DFT results

TiN(111), with a full layer of F in the places of the next N, surface Ti atom (bonded to 6 N; 3.6 Å below the surface's top heavy atom; one of 12 alike) | RPBE ΔSCF on r2SCAN+rVV10 geometries (remark: its lab check passed, but had no case like this; an idealized termination; its calibration, in a metal, may not carry over) | core-level Ti 2p3/2 binding energy (from the Fermi level, calibrated to one measured line) 454.71 eV
α-quartz silica, P on the O site, charge +1, spin 1, about C1 symmetry, nucleus: O with 2 Si at 1.60 to 1.63 Å, 3.02 Å from the atom with the most spin | r2SCAN on HSE06 geometries (remark: the ground state is unsure) | quadrupole coupling eQVzz/h of ¹⁷O -4.62 MHz | net spin on the atom (in its Voronoi cell) 0.043 electrons